Calculated properties

| crystal | case | method | remark | result |
|---|---|---|---|---|
| interstitial hydrogen near the interface between amorphous Al₂O₃ and the underlying amorphous In₃GaZn₂O₈ | host a-Al₂O₃, depth from interface 2: 0.2 Å, bonded neighbors: 1 O at q = +1, 1 Ga at q = -1 | HSE06 | one site in one model; the H stays a proton, with its electrons on the stack's own atoms; this method missed its lab check | Fermi contact coupling of 69Ga at the atom carrying the most spin, charge state 0 3294.6 MHz |
| missing nitrogen atom near the interface of Al₀.₂₅Ga₀.₇₅N coherently grown on GaN(0001) | Al₀.₂₅Ga₀.₇₅N side of interface 1, which is the Ga-polar (0001) face of GaN, 3.5 Å in, 1 Al + 3 Ga nearest neighbours | HSE06 | one site in one model; this method missed its lab check | Fermi contact coupling of 69Ga at the atom carrying the most spin, charge state +2 85.5 MHz |
| threefold-coordinated Ga atom with one dangling bond and three N neighbours, near the interface between SiO₂ and the polar faces of GaN | 0.7 Å inside GaN from interface 1, SiO₂/GaN on the (0001) Ga face | HSE06 | one site in one model; this method missed its lab check | Fermi contact coupling of 69Ga at the atom carrying the most spin, charge state 0 3465.2 MHz |
| V_N near the interfaces of Si₃N₄ on polar-terminated GaN | 1.4 Å into GaN from interface 1, Ga-polarity (0001) face of GaN touching Si₃N₄, 4 bonds to Ga | HSE06 | one site in one model; this method missed its lab check | Fermi contact coupling of 69Ga at the atom carrying the most spin, charge state +2 62.2 MHz |